First-principles data

Compound; Symmetry; System; Method; Substitution energy [eV]
In3Ga2As3Sb2; F222; germanium atom occupying a gallium lattice site (Ge_Ga), 1 of 6 replaced; PBEsol; 0.90
Au3Cd5; C2/c; zinc atom occupying a cadmium lattice site (Zn_Cd) (6-fold site), 1 of 20 replaced; PBEsol; -0.12